Simulation summary

Task: estimate the r2SCAN+rVV10 result for TlSbP2Se6 (space group P-31c).
Answer: atomic volume 28 Å³ per atom

Task: estimate the r2SCAN+rVV10 result for Ti2OI2 (space group I4/mmm).
Answer: atomic volume 24 Å³ per atom

Q: What does r2SCAN meta-GGA give for TiMnCo3SnSb (space group R3m)?
A: The atomic volume is 15 Å³ per atom.

Q: What does r2SCAN meta-GGA give for La2MgCrO6 (space group P-1)?
A: The atomic volume is 12 Å³ per atom.